Simulation summary

OFR2 run on SnSi3CGe3 (#25) finished: near-Fermi-level density of states (DOS, window half-width ≈ 0.4 eV) = 0.142 states/eV per atom
HISS run on Pd2Ag5 (#2) finished: near-Fermi-level density of states (DOS, window half-width ≈ 0.4 eV) = 0.204 states/eV per atom
r2SCAN run on Y2Sc3 (#139), substitutional Ta impurity at the Sc site (next to 8 Sc and 4 Y), 1 in 15 finished: near-Fermi-level density of states (DOS, window half-width ≈ 0.4 eV) = 1.547 states/eV per atom
HSE06 run on Hf2Co5B4 (#69) finished: near-Fermi-level density of states (DOS, window half-width ≈ 0.4 eV) = 0.226 states/eV per atom
optB88-vdW run on ScHf2Zn9 (#12), substitutional Cd impurity at the Zn site (site 2 of 3), 1 in 27 finished: near-Fermi-level density of states (DOS, window half-width ≈ 0.4 eV) = 0.641 states/eV per atom
PBEsol run on CoCuAl6 (#47) finished: near-Fermi-level density of states (DOS, window half-width ≈ 0.4 eV) = 0.454 states/eV per atom
HSE06 run on ZrTi3N (#221), neutral vacant Zr site, 35-atom cell finished: near-Fermi-level density of states (DOS, window half-width ≈ 0.4 eV) = 0.673 states/eV per atom
r2SCAN+D3(BJ)-ATM run on TaZnAl2 (#123), substitutional Sn impurity at the Ta site, 1 in 8 finished: near-Fermi-level density of states (DOS, window half-width ≈ 0.4 eV) = 0.361 states/eV per atom
HSE03 run on U2Pt2In (#127) (remark: not the ground state) finished: near-Fermi-level density of states (DOS, window half-width ≈ 0.4 eV) = 0.601 states/eV per atom, degree of spin polarisation around E_F = 7.00 %, maximum atom-resolved spin moment = 1.968 Bohr magnetons
HSE06 run on Pd8Au2Te (#12) finished: near-Fermi-level density of states (DOS, window half-width ≈ 0.4 eV) = 0.471 states/eV per atom
PBEsol run on Mo3Sb7 (#229), substitutional W impurity at the Mo site, 16.7% W finished: near-Fermi-level density of states (DOS, window half-width ≈ 0.4 eV) = 0.822 states/eV per atom
PBEsol run on Sc3MnS6 (#146), substitutional Zr impurity at the Sc site (site 1 of 3), 1 in 9 finished: near-Fermi-level density of states (DOS, window half-width ≈ 0.4 eV) = 0.247 states/eV per atom, degree of spin polarisation around E_F = 79.29 %, net μ_spin per cell = 13 Bohr magnetons, maximum atom-resolved spin moment = 3.878 Bohr magnetons
PBEsol run on Pt3Cu16Au2Zn3 (P1), close pair finished: near-Fermi-level density of states (DOS, window half-width ≈ 0.4 eV) = 0.350 states/eV per atom
PBEsol run on Au4InSn5 (#12), substitutional Ag impurity at the Au site (next to 2 In and 4 Sn), 1 in 20 finished: near-Fermi-level density of states (DOS, window half-width ≈ 0.4 eV) = 0.395 states/eV per atom
HSE12s run on RhCoAl2 (#225), neutral vacant Rh site, 32-atom cell finished: near-Fermi-level density of states (DOS, window half-width ≈ 0.4 eV) = 0.181 states/eV per atom
PBEsol run on AuAgIn (#107), neutral vacant Ag site, 27-atom cell finished: near-Fermi-level density of states (DOS, window half-width ≈ 0.4 eV) = 0.326 states/eV per atom